Calculated properties

α-cristobalite SiO2(101) with 4.9 single silanols per nm², reaction O-Cu(dmap)* + H2 → O-CuH* + Hdmap (co-reactant's ligand exchange; following O-H* + Cu(dmap)2 → O-Cu(dmap)* + Hdmap; the grafted Cu is bonded to one O and one OH of the surface; dmap = 1-dimethylamino-2-propoxo), 1.63 nm² cell by r²SCAN+rVV10 (remark: the reference surface relaxed to a lower form) -> Bader charge of the reacting Cu atom at the transition state 1.03 e, Bader charge of the reacting O atom at the transition state -1.09 e, Bader charge of the reacting N atom at the transition state -1.05 e